Computed values

crystal; space group; case; functional; remark; result
first transition state in the aqueous cleavage of the Si-Si bond of Si(OH)3-SiH2PH2 (a cluster model of phosphorus-doped silicon) by HF2⁻; -; "3 further explicit waters, etchant at 1 mol/L, associative path; at this point: Si-F forms and H transfer"; ωB97M-V/SMD//B3LYP-D4; -; "Si-Si WBO (bond to leaving group) 0.88; charge of the central Si in Knizia's intrinsic atomic orbital scheme 1.54 e; partial charge on the leaving silicon from intrinsic atomic orbital analysis 0.30 e; WBI(Si–F, forming) 0.18"
m-O2Zr; -; Ti-C pair (Ti_{Zr}–C_{O}), charge +1, spin 1/2, on the O site with 3 Zr at a mean 2.09 Å, about C1 symmetry, nucleus: Zr with 6 O at 2.04 to 2.28 Å and 1 C at 2.69 Å, 2.69 Å from the atom with the most spin; PBEsol on HSE06 geometries; "hardly checked against measurements for such a metal; this charge is never the stable one; the isotropic part is numerically unsure by about 3 MHz; the isotropic part lacks core polarization"; ⁹¹Zr Fermi contact term A_iso -6.18 MHz
bare RuAl(110); -; "surface Ru atom (bonded to 6 Al and 4 Ru, and to Ru of the adsorbate; 0.1 Å above the adsorbate-free surface's top heavy atom; Ru-Al 2.53 to 2.63 Å, Ru-Ru 2.98 to 3.10 Å, Ru-adsorbate Ru 3.02 Å) beside intact adsorbed (benzene)(1,3-cyclohexadiene)ruthenium, coverage 1.00 per nm²"; r²SCAN ΔSCF on r²SCAN+rVV10 geometries; "its lab check passed, but had no case like this; partly dissociated, with a bond stretched by over 18%; at best metastable, as a reacted form is lower"; "Ru 3d5/2 CLS relative to the substrate component 0.00 eV; initial-state contribution to the substrate-referenced ruthenium 3d5/2 binding-energy shift 0.11 eV; Ru 3d5/2 core-level shift from the substrate line (final-state part only) -0.11 eV"
unfunctionalized RuO2(110); -; ordered monolayer of the alcohol C8H18O (R-OH → RO* + H*, R = octyl, H* on a surface anion), 3.4 molecules per nm², 2 per cell; rev-vdW-DF2; "not checked against measurements; r2SCAN+rVV10's magnetism here may be an artefact"; surface work function prior to functionalisation 5.68 eV
dissociation of adsorbed Ta(CH3)3Cl2 into adsorbed Ta(CH2)(CH3)2Cl2 and H on the Cl-covered, Al-terminated Al3Ta(110) surface (7.2 Cl nm⁻²); -; 1.4 nm² cell; harmonic transition-state theory on optB88-vdW//rev-vdW-DF2; "the same calculation in rev-vdW-DF2 missed its lab check on clean surfaces' barriers; the surface itself rearranges; the layer rearranges into a lower form than its reference; the layer has a lower arrangement that the search missed; counts from the reactant's rearranged layer; may include a further rebuilding of the surface; a lower path may have been missed; may be too fast, as any rise to the separated fragments isn't counted"; "log10 of the rate constant of the forward reaction in s⁻¹ at 200 °C -3.7; log10 of the rate constant of the forward reaction in s⁻¹ at 300 °C -0.8; log10 of the rate constant of the forward reaction in s⁻¹ at 400 °C 1.3"
HF2⁻-induced splitting of SiH2(OH)-Ge(SiH3)3 (SiGe model cluster) at its Si–Ge bond under aqueous conditions; -; 3 further explicit waters, etchant at 1 mol/L, associative path; ωB97M-V/SMD//B3LYP-D4; "this method missed its lab check; rough, as its top isn't a saddle; ωB97M-V's barriers for Ge and SiGe are far above those from measured etch rates"; "gas-phase electronic component of the free-energy barrier at 25 °C -100.2 kJ mol⁻¹; solvation part of ΔG_act (continuum model, T = 25 °C) 66.4 kJ mol⁻¹; ZPE correction to the activation free energy at 25 °C 13.1 kJ mol⁻¹; thermal enthalpy contribution to the Gibbs free energy of activation at 25 °C 0.4 kJ mol⁻¹; entropic barrier −TΔS‡ at 25 °C 55.7 kJ mol⁻¹"
α-quartz GeO2; -; Hf-Hf pair (Hf_{Ge}–Hf_{Ge}), charge +1, spin 1/2, about C1 symmetry, nucleus: Ge with 4 O at 1.73 to 1.74 Å, 3.36 Å from the atom with the most spin; PBEsol on HSE06 geometries; a lower, rearranged state exists; net spin within the atom's Voronoi cell -0.001 electrons
MoSi2; I4/mmm; Si self-interstitial (Si_{i}); PBEsol; "not checked against measurements; may not be converged with the cell's size"; defect formation energy (effective), E_f^eff, for the on-stoichiometry crystal at 300 °C 5.16 eV
NTi2; P4_2/mnm; B interstitial migration, in the slowest direction, within the (001) plane; RPBE + harmonic transition-state theory on rescaled r²SCAN geometries and vibrations; "not checked against measurements; one saddle of the network is mostly a move of host atoms, with an assumed prefactor"; "log₁₀ D (D in m²/s) at 100 °C -40.3; log₁₀ D (D in m²/s) at 400 °C -25.7; log₁₀ D (D in m²/s) at 800 °C -18.9; activation energy for diffusion from the Arrhenius slope at 400 °C 2.43 eV; log₁₀[D₀/(m² s⁻¹)] at 400 °C -7.5"
β-Ga2O3; C2/m; Ca on Ga's site next to a vacancy of O, on the O site with 3 Ga neighbours at a mean 1.91 Å and the Ga site with 6 O neighbours at a mean 2.00 Å, net spin 1 μB at charge 0 and 0 μB at charge -1, in a metastable form at charge -1; DD-r²SCAN + one-dimensional multiphonon theory with HSE06 coupling; "one charge is never the lowest (negative U); near or past the s-wave limit, so it only shows fast capture; such values missed their lab check badly, and real capture can be far faster"; direct multiphonon electron capture cross-section at 300 K, charge state 0 2.2e-13 cm²
non-crystalline In–Ga–Zn oxide with [In]:[Ga]:[Zn] = 10:1:1; -; random O atom, defect-free; r²SCAN with a full core hole; "such values missed their lab check; a learned potential made the glass"; "mean O K-edge absorption onset over the 14 sites bonded to 3 In (cross-section threshold 0.25 Mb, 1 eV broadening, calibrated to the measured ZnO peak) 531.18 eV; mean E_onset at the O K edge (7 sites bonded to 3 In + 1 Ga, threshold 0.25 Mb, broadening 1 eV, calibrated to expt. ZnO peak) 531.95 eV; mean E_onset at the O K edge (6 sites bonded to 3 In + 1 Zn, threshold 0.25 Mb, broadening 1 eV, calibrated to expt. ZnO peak) 531.63 eV; mean O K-edge absorption onset over the 19 sites bonded to 4 In (cross-section threshold 0.25 Mb, 1 eV broadening, calibrated to the measured ZnO peak) 531.52 eV; center of gravity of the O K-edge absorption from 528 to 548 eV (mean of 56 sites, 1 eV broadening, energy scale calibrated to the measured ZnO peak) 538.31 eV; O K-edge absorption centroid (528–548 eV, 1 eV broadening, calibrated to the measured ZnO peak, minimum over 56 sites) 537.80 eV"
clean (010) face of orthorhombic NiSi (Pnma, shortest axis b); -; W atom (bonded to 5 Cl, and to 2 Si and 2 Ni of the surface) of intact adsorbed WCl5, coverage 0.89 per nm²; r²SCAN ΔSCF on r²SCAN+rVV10 geometries; "its lab check passed, but had no case like this; the thin slab distorts; the surface is metastable, as it has a lower form; its calibration, in a metal, may not carry over; at best metastable, as a reacted form is lower; about the mean of a spin-split line; less sure for a transition metal in a compound"; W 4f7/2 binding energy (referenced to the Fermi level, calibrated to one measured line) 32.09 eV